GaAlAsSb (Pmm2), -1.5% uniaxial strain along [100]
functional: DFT (PBEsol)
remark: doubtful: the gap is so narrow that the bands may be crossed or inverted
computed bandgap: 0.02 eV

Bi5SbSe2Te7 (P3m1), ε_biax = +1% in the (0001) plane, all other strains zero
functional: HSE06@PBE
computed bandgap: 0.34 eV

ZrO2 (P42/nmc), at 1.5 GPa
functional: HSE03
computed bandgap: 5.46 eV
experimental value: ZrO2 (tetragonal, P42/nmc) at ambient pressure: band gap = 5.8 eV

In2AlGaN4 (Cm), biaxial ε∥ = -1%, (100) plane
functional: HSE06@PBE
computed bandgap: 1.97 eV